Within PET-OMat-S (machine-learned potential), In2 N1 Sb1 (11-20) in #160 (3.9 Å slab) is found to have a specific surface energy of 0.2 J/m^2. Within PBEsol, Ba2 Bi1 Cl2 O4 Sb1 in #38 is found to have a volumetric mass density of 5.906 g cm⁻³, a mean nearest-neighbour distance of 2.436 Å, a unit cell dimension a of 5.608 Å, a b of 5.830 Å, a c lattice constant of 12.73 Å and an avg. distance from Sb to its 4 NNs of 2.087 Å. As1 P1 Ta2 (11-20) in #187 (10.0 Å slab) was studied in r2SCAN+SOC (remark: doubtful: it includes the strain energy of another functional's geometry), where its specific surface energy equals 2.4 J/m^2. Within HSE06, the indium gallium aluminum arsenide InGaAl3As5 in #160 is found to have a computed bandgap of 1.1 eV.